Computed values

We ran PBEsol on HSE06 geometries on W on Zr's site in monoclinic ZrO2 [P21/c] (charge 0, spin 1, about C1 symmetry, nucleus: O with 1 W at 2.15 Å and 3 Zr at 2.16 to 2.27 Å, 2.15 Å from the atom with the most spin) and found that its isotropic ¹⁷O HFCC is 1.36 MHz, its ¹⁷O anisotropic hfi parameter (A∥ − a)/2 is 2.03 MHz, its ¹⁷O nuclear quadrupole coupling e²Qq/h is -1.93 MHz and its local spin population from Voronoi analysis is 0.066 electrons. We ran r2SCAN on HSE06 geometries on the (Cuᵢ–Si_{Hf}) defect complex in monoclinic HfO₂ (charge +2, spin 1/2, about C1 symmetry, nucleus: O with 1 Cu at 1.95 Å and 3 Hf at 2.13 to 2.27 Å, 1.95 Å from the atom with the most spin) (remark: in a test radical the isotropic part was over 25% off the all-electron value) and found that its isotropic ¹⁷O HFCC is -39.3 MHz and its ¹⁷O anisotropic hfi parameter (A∥ − a)/2 is -16.5 MHz. When the (Zn_{Al}–Ca_{Al}) defect complex in α-Al₂O₃ (charge -1, spin 1/2, about C1 symmetry, nucleus: O with 3 Al at 1.85 to 1.97 Å, with the most spin) is calculated with DD-PBE0 on HSE06 geometries, the isotropic ¹⁷O HFCC is -71.5 MHz, the ¹⁷O anisotropic hfi parameter (A∥ − a)/2 is -83.6 MHz, the ¹⁷O nuclear quadrupole coupling e²Qq/h is -8.05 MHz and the local spin population from Voronoi analysis is 0.506 electrons. When Fe on Ga's site next to Sn on Ga's site in β-Ga2O3 [C2/m] (charge +1, spin 5/2, on the Ga site with 6 O at a mean 2.00 Å and the Ga site with 6 O at a mean 2.00 Å, about C1 symmetry, nucleus: O with 2 Ga at 1.84 to 1.95 Å and 1 Fe at 1.93 Å, 1.93 Å from the atom with the most spin) is calculated with PBEsol on HSE06 geometries, the isotropic ¹⁷O HFCC is -13.1 MHz, the ¹⁷O anisotropic hfi parameter (A∥ − a)/2 is -2.16 MHz, the ¹⁷O nuclear quadrupole coupling e²Qq/h is 3.78 MHz and the local spin population from Voronoi analysis is 0.199 electrons.